Calculated properties

We ran DFT-r2SCAN on Pt substituting for Ta in Ba2LaTaO6 (R-3) (1 in 4) and found that its net magnetic moment of the simulation cell (spin only) is 1 μ_B and its largest atomic spin magnetic moment is 0.395 μ_B.